Compound	Symmetry	Theory	Remark	Energy of mixing from InSb and GaSb in the F-43m structure [meV/atom]
InGa3Sb4	P-43m	HSE06+D3(BJ)	doubtful: it includes the strain energy of another functional's geometry	14.76